| Formula | Space group | Theory | Remark | Formation enthalpy [eV atom⁻¹] | expt. |
|---|---|---|---|---|---|
| TaVN2 | P-6 | LAK | doubtful: it includes the strain energy of another functional's geometry | -1.20 | - |
| Na2Li2SeS3 | P3m1 | SCAN | doubtful: it includes the strain energy of another functional's geometry | -1.02 | - |
| WMoIrCo4Cu | Pm | vdW-DF-cx | doubtful: it includes the strain energy of another functional's geometry | -0.06 | - |
| NiCu9 | P-6m2 | r2SCAN | - | 0.01 | - |
| CuPt-ordered In0.5Al0.5P | - | r2SCAN+SOC | doubtful: it includes the strain energy of another functional's geometry | -0.53 | - |
| ordered KBr0.25Cl0.75 | Im-3m | PBE | - | -1.88 | - |
| rutile GeO2 | P42/mnm | LDA | doubtful: it includes the strain energy of another functional's geometry | -2.04 | formation enthalpy -580 kJ/mol (tetragonal, 298 K) |
| delafossite PdCoO2 | R-3m | PBEsol | doubtful: it includes the strain energy of another functional's geometry | -0.92 | - |